DFT results

[r2SCAN+U] LaTi0.25Cr0.75O3 (No. 62), random mixed crystal: average first-neighbour Ti–O interatomic distance = 2.03 angstrom, average first-neighbour Cr–O interatomic distance = 1.99 angstrom
[r2SCAN] RhSmSi3 (No. 107), (001) facet, Sm-terminated, with Si beneath and, on the other side, Rh-terminated, with 2 Si beneath: average surface energy of the two slab faces = 1.75 J/m², average isotropic surface stress (positive = tensile) = 0.9 N/m
[HSE06] α-CaF2, La_Ca-Na_Ca associate: binding energy for La_Ca (q = +1) + Na_Ca (q = 0) ⇌ (La_Ca-Na_Ca) (q = +1) (positive means attraction) = 0.21 eV, binding energy for La_Ca (q = +1) + Na_Ca (q = -1) ⇌ (La_Ca-Na_Ca) (q = 0) (positive means attraction) = 0.59 eV, binding energy for La_Ca (q = 0) + Na_Ca (q = -1) ⇌ (La_Ca-Na_Ca) (q = -1) (positive means attraction) = 0.10 eV
[r2SCAN with HSE06 band edges] TaCoSr2O6 (No. 225), Co_Ta defect (remark: further charges may be stable): ε(0/-) − Ev = 0.62 eV, Ec − ε(0/-) = 3.36 eV, ε(-/2-) − Ev = 2.12 eV, Ec − ε(-/2-) = 1.86 eV, ε(2-/3-) − Ev = 2.86 eV, Ec − ε(2-/3-) = 1.12 eV
[r2SCAN] Ag3N5O6 (No. 36), (100) facet, O-terminated, with Ag beneath, from the bulk band edges: VBM depth below vacuum = 6.30 eV
[r2SCAN+U] RuCoSrO6 (No. 149), (11-20) facet, terminated by a half-occupied layer of O, with a half-occupied layer of O and O beneath, from the bulk band edges: conduction band minimum below the vacuum level = 5.40 eV
[r2SCAN] MgInGaF6 (P312), (11-20) surface, ending in F over F and F, from the bulk band edges: VBM depth below vacuum = 6.58 eV
[HSE06] TiSi2O6 (No. 15), H_i defect: ε(+/0) − Ev = 3.86 eV, Ec − ε(+/0) = 1.35 eV